DFT results

When an O atom (bonded to 1 In, 1 Ga and 2 Zn; 3.23 Å from the defect) at an O vacancy holding one H (charge +1; as H on metal; the missing O was bonded to 2 In, 1 Ga and 1 Zn; nearest metals Ga at 1.8 Å, In at 2.2 Å, In at 2.6 Å, Zn at 3.6 Å and Zn at 3.7 Å) in amorphous InGaZnO4 of low density (5.53 g/cm³) is calculated with DFT-r2SCAN (remark: such values missed their lab check; a learned potential made the glass; includes a lasting rearrangement of the glass), the nuclear quadrupole coupling constant C_Q of ¹⁷O is -3.60 MHz and the electric-field-gradient (EFG) asymmetry η is 0.72.